DFT results

## AlSb3O6 in Cmc21
HSE06 with spin-orbit coupling where it matters, at 300 K results
HSE06 electron DOS mass: 2.47 mₑ

## orthorhombic magnesium tantalum nitride (Mg2TaN3) in #36
HSE06 with spin-orbit coupling where it matters, at 300 K results
HSE06 electron DOS mass: 1.18 mₑ

## monoclinic InP3O9 in #9
HSE06 with spin-orbit coupling where it matters, at 300 K results
HSE06 electron DOS mass: 0.59 mₑ

## monoclinic strontium gallium oxide (Sr3Ga2O6) in #14, carriers: electrons
HSE06 with spin-orbit coupling where it matters, at 300 K results
HSE06 electron DOS mass: 0.43 mₑ

## tetragonal barium hafnium oxide (Ba3Hf2O7) in #139
HSE06 with spin-orbit coupling where it matters, at 300 K results
HSE06 electron DOS mass: 0.99 mₑ

## monoclinic strontium zinc molybdenum oxide (Sr2ZnMoO6) in #14, carriers: electrons
HSE06 with spin-orbit coupling where it matters, at 300 K results
HSE06 electron DOS mass: 3.22 mₑ

## rhombohedral In6TeO12 in #148
HSE06 with spin-orbit coupling where it matters, at 300 K results
HSE06 electron DOS mass: 0.23 mₑ

## alpha-quartz-type GaAsO4
HSE06 with spin-orbit coupling where it matters, at 300 K results
HSE06 electron DOS mass: 0.43 mₑ

## monoclinic potassium rhenium sulfide (K2Re3S6) in #15, carriers: electrons
HSE06 with spin-orbit coupling where it matters, at 300 K results
HSE06 electron DOS mass: 2.70 mₑ

## triclinic calcium vanadium oxide (Ca2V2O7) in #2
HSE06 with spin-orbit coupling where it matters, at 300 K results
HSE06 electron DOS mass: 24.43 mₑ

## orthorhombic indium aluminum nitride (InAl2N3) in #36
HSE06 with spin-orbit coupling where it matters, at 300 K results
HSE06 electron DOS mass: 0.28 mₑ

## orthorhombic BiTaO4
HSE06 with spin-orbit coupling where it matters, at 300 K results
HSE06 electron DOS mass: 2.26 mₑ